compound  symmetry  system  theory  remark  result
nitrided SiO2 on 4H-SiC(11-20)  -  N atom (bonded to 3 Si at 1.75 to 1.77 Å; 3.6 Å from the defect's centre; 0.9 Å into the 4H-SiC from the interface) at interstitial H (charge -1; 3.8 Å into the 4H-SiC from the interface) in a stack  PBEsol ΔSCF on HSE06 geometries  atoms' shifts narrowly missed their lab check; one small model of the interface  N 1s chemical shift relative to the same atom in the absence of the defect -0.45 eV; N 1s chemical shift due to initial-state effects, relative to the same atom in the defect-free system -0.44 eV; final-state (screening) contribution to the N 1s binding energy shift relative to the same atom in the defect-free structure -0.01 eV
rhombohedral LaAlO3  R-3c  Co on Al's site, net spin 0 μB at charge 0 and 1 μB at charge -1, in a metastable form at charge -1  DFT-HSE06  a lower electronic state was found; such barriers missed their lab check, and real ones can be far lower  ΔE_b for e⁻ capture (Marcus), initial charge state 0 0.18 eV; E_b,p (classical, CC diagram, q = -1 before capture) 0.78 eV; activation barrier for capture of a hole at charge -1, Marcus model 0.65 eV
bare C54-TiSi2(001)  -  surface Ti atom (bonded to 8 Si, and to O of the adsorbate; 0.1 Å above the adsorbate-free surface's top heavy atom) beside reacted SiMe3(OMe) (split into C3H9Si (on Si and Ti) and CH3O (on Ti)), coverage 0.64 per nm²  r2SCAN ΔSCF on r2SCAN+rVV10 geometries  its lab check passed, but had no case like this; the thin slab distorts; the surface is metastable, as it has a lower form; other products may be lower  E_B(Ti 2p3/2) − E_B(substrate Ti 2p3/2) 1.03 eV; initial-state part of BE(Ti 2p3/2) − BE(substrate Ti 2p3/2) 1.18 eV; final-state contribution to the Ti 2p3/2 core-level shift relative to the substrate peak -0.15 eV
atomic N on the Si-terminated hexagonal MoSi2(10-11) surface  -  weakest-bound of 4 N_ads per cell (5.6 nm⁻²), lowest-energy site, the rest coadsorbed  rev-vdW-DF2  the layer reconstructs the surface, and other reconstructions may be lower; metastable, as a structure with another adatom moved lies lower  frequency ν of the softest of the three localized N modes with the host held fixed 404 cm^-1; N vibrational frequency (second highest of three modes, frozen lattice) 484 cm^-1; ν_max(N) (highest of 3 modes, fixed host) 603 cm^-1
amorphous GeSe2 network  -  reaction Se-Se + H2S → Se-SH + H-Se of one molecule with one Se-Se bond, single bond picked as typical, 2.35 Å, attacked Se with Se/Ge neighbour counts 1/1, leaving Se with Se/Ge counts 1/1, angle 94° to the bond  r2SCAN on r2SCAN+rVV10 geometries  barely checked against measurements; a learned potential made the glass; probably about 0.2 eV too low, to judge by coupled cluster on molecules; the highest of 2 saddles; leaves out any barrier to the bond's final parting; a higher saddle may lie on the way  E_TS (vs. free gas + empty glass) 1.53 eV; activation barrier ΔE‡ referenced to the molecule's most stable precursor state at the bond 1.56 eV
α-cristobalite SiO2(101) with 4.9 single silanols per nm²  -  band of the Si-O stretch of OH bonded to Hf and Si (one mode per cell) at the reacting site after the step O-HfCl3* + H2Se → O-HfCl2(SeH)* + HCl (earlier: HfCl4 binds at O-H and loses Cl as HCl), 1.6 nm² cell  DFT-PBEsol  not checked against measurements; the product may have lower forms; rough, from few k-points  I_IR per cell (in-plane, x + y) 250 km/mol
C  Fd-3m  Al on C's site next to interstitial H, net spin 0 μB at charge 0 and 1 μB at charge -1  DFT-r2SCAN  the pair isn't bound at some charges; from an extrapolated curve; such values missed their lab check  E_rel (q = -1, from the q = 0 geometry) 2.46 eV
CH3CH2CHC(ads) → CH3CHCHC(ads) + H(ads) on Al/Cu-terminated θ-CuAl2(101)  -  -  harmonic transition-state theory on RPBE//rev-vdW-DF2  -  log10(k_f/s⁻¹) at 200 °C 2.6; log10(k_f/s⁻¹) at 300 °C 4.5; log10(k_f/s⁻¹) at 400 °C 5.7; log10 of the reverse reaction rate per site in s⁻¹ at unit coverages and 300 °C 7.9
CH2C(O)CHCO* fragmentation step giving CH2C(CH)O* + CO* on an Pt(111) slab  -  -  rev-vdW-DF2  not checked against measurements  reaction energy for separately adsorbed reactants and products -0.48 eV
ordered In0.5Al0.5P  P-4m2  Ti on the Al site (Ti_Al)  r2SCAN with HSE06 band edges  less sure for a partly filled d or f shell; this method missed its lab check  (+/0) donor level above the valence band 0.99 eV; donor ionization energy (+/0) 1.27 eV; acceptor ionization energy (0/-) 1.74 eV; (0/-) acceptor level below the conduction band 0.52 eV
clean Pd(111)  -  ordered monolayer of the amine C6H7N (R-NH2 → RNH2*, R = phenyl), 3.81 × 10¹⁴ molecules/cm², 2 per cell  rev-vdW-DF2  this kind of calculation missed its lab check; r2SCAN+rVV10's magnetism here may be an artefact; such tilts were far too large  mean tilt angle θ of the tails relative to the surface normal 48 °
antipolar Pbca ZrO2 (001) slab in vacuum (6 cation layers)  -  orientation indexed to a 10.1 × 5.3 × 5.1 Å cell, clean slab, 1 substitutional La at Zr sites with 1 interstitial H in each 53 Å² lateral cell, dopants one cation layer below the surface  PBEsol on r2SCAN+rVV10 geometries  not checked against measurements  dopant formation energy with H2O and hexagonal La2O3 as sources and monoclinic ZrO2 as sink -0.696 eV per La; E_vac offset change vs. undoped film (dopant-side face − far face) 0.07 eV